First-principles data

formula, symmetry, case, method, remark, result
CaCuO2, Cmmm, "(110) surface, 18.9 Å film", HSE06, -, density of states within about 0.2 eV of the Fermi level 0.161 states/eV per atom
chalcopyrite copper aluminum selenide, "I-42d, #122", "copper-site nickel, 1 in 16", HSE06, -, substitution energy -0.06 eV
TiMo2Al8, "Cm, #8", "molybdenum-site iron (next to 12 Al), 1 in 10", r²SCAN+rVV10, -, density of states within about 0.4 eV of the Fermi level 0.414 states/eV per atom; spin polarisation near the Fermi level 0.50 %; net spin moment of the cell 2.243 μB; largest spin moment on one atom 2.334 μB
Hf2CSe MAX phase, -, "(11-20) surface plane, 5.1 Å film", PBEsol, doubtful, density of states within about 0.2 eV of the Fermi level 0.659 states/eV per atom
CaRhCoP2, I-4m2, "(100) surface, 3.9 Å film", PBEsol, -, surface energy 1.45 J/m²
NbRuP, "Pnma, #62", "(001) surface plane, 7.1 Å film", PBEsol, -, theoretical band gap 0.00 eV
Al4PAsSb2, "R3m, #160", "aluminum-site germanium (next to 1 As and 3 P), 1 in 16", r²SCAN+rVV10, "doubtful: the moment doesn't fit the electron count, so bands are partly filled on this k-mesh", net spin moment of the cell 0.556 μB; largest spin moment on one atom 0.093 μB
YAu8Al4, P-1, "neutral Al vacancy, 26-atom cell", PBEsol, -, density of states within about 0.4 eV of the Fermi level 0.372 states/eV per atom